Computed values

We ran r²SCAN molecular dynamics on one impact of a neutral 8 eV He atom on W(100) without adsorbates (incidence: normal, impact parameters: 0.70 Å (first-layer W) and 1.64 Å (W, 1.5 Å deep), slab temperature: 0 K, depth origin: topmost host atom, positive downward) (remark: one trajectory, not a mean) and found that its projectile depth after 0.7 fs is -3.42 angstrom, its projectile depth after 4 fs is -2.77 angstrom, its projectile depth after 7.3 fs is -2.12 angstrom, its projectile depth after 10.7 fs is -1.47 angstrom, its projectile depth after 13.8 fs is -1.04 angstrom and its projectile depth after 15.9 fs is -0.98 angstrom.